Computed values

Compound, Symmetry, Case, Functional, Remark, Result
tetragonal perovskite strontium molybdate(IV), -, -, vdW-DF2, -, D(E) averaged from about 0.4 eV below to about 0.4 eV above EF 0.471 states/eV per atom
CuInSn2O6, R3, uniaxially strained by +1% along [11-20], OFR2, "doubtful: the average over energy may be far from the value at the Fermi level itself, and can even change the other way", D(E) averaged from about 0.2 eV below to about 0.2 eV above EF 0.723 states/eV per atom